Computed values

Formula  System  Functional  Remark  Reactive adsorption energy from the gas (negative if exothermic) [eV]
ZrCl4 adsorbed on Ge(100)-(2×1) with one OH and one H per dimer, all OH on the same side of the row  coverage 0.78 per nm², reacted: split into ZrOHCl3 (with OH from the surface, on O) and Cl (on Ge), 1 Zr-Cl bond opened  ωB97M-V//r2SCAN+rVV10  not checked against measurements; other products may be lower  -1.90
CO2 adsorbed on Si(111), with one CH3 on each top Si atom  coverage 0.87 per nm², reacted: C2H3O2 (with CH3 from the surface, on Si)  r2SCAN+rVV10  not checked against measurements; other products may be lower  -0.60
Ta(NtBu)(NEt2)3 adsorbed on hydroxylated monoclinic HfO2(-111), with 2.3 terminal OH and 2.3 bridging OH per nm²  coverage 0.57 per nm², reacted: TaC16H40N4 (with H from the surface, on O)  rev-vdW-DF2//r2SCAN+rVV10  not checked against measurements; other products may be lower  -1.45
B2H6 adsorbed at the bare (010) face of β-Ga2O3  coverage 0.73 per nm², reacted: split into B2H5 (on O) and H (on Ga), 1 B-H bond opened  RPBE-D3//r2SCAN+rVV10  not checked against measurements; the surface is metastable, as it has a lower form; other products may be lower  -2.44
atomic O adsorbed on diamond(111), with one H on each top C atom  coverage 1.14 per nm², reacted: OH (with H from the surface, on C)  RPBE-D3//r2SCAN+rVV10  not checked against measurements; other products may be lower  -4.33
Zr(NMe2)4 adsorbed on β-Si3N4(0001) with 6.0 F and 6.0 NH per nm²  coverage 0.67 per nm², reacted: split into ZrC6H18N3F (with F from the surface, unbound) and C2H6N (on Si), 1 Zr-N bond opened  HSE06-D3//r2SCAN+rVV10  not checked against measurements; other products may be lower  -1.54
MoO2Cl2 adsorption complex on clean W(110)  coverage 0.88 per nm², reacted: split into MoO2Cl (on W) and Cl (on W), 1 Mo-Cl bond opened  r2SCAN+rVV10  this method missed its lab check; other products may be lower  -5.47
tricarbonyl(2,3-dimethylbutadiene)ruthenium adsorbed on bare Ru(0001)  coverage 0.99 per nm², reacted: split into RuC8H10O2 (on Ru) and CO (on Ru), 3 Ru-C bonds opened and 1 Ru-O bond formed  rev-vdW-DF2  the same calculation in r2SCAN+rVV10 missed its lab check; other products may be lower  -3.80